tetragonal In2GaP3 (I-4m2)
functional: HSE06@PBE
calculated E_g^dir: 1.610 eV

monoclinic Hf2ZrS3Se3 (Cm), 2D form, 1-layer
functional: PBE+D3(BJ)
calculated E_g^dir: 0.748 eV

B3 ZnO(110) slab, thickness t = 6.5 Å
functional: PBE0@PBE
calculated E_g^dir: 3.705 eV
expt.: bulk ZnO (zinc blende, F-43m): band gap 3.27 eV

Al2O3 (R-3), (11-20) surface, 9.6 Å film
functional: HSE06@PBE
calculated E_g^dir: 5.378 eV
expt.: bulk Al2O3 (corundum, R-3c): band gap 9.1 eV (300 K, normal-incidence specular reflectance)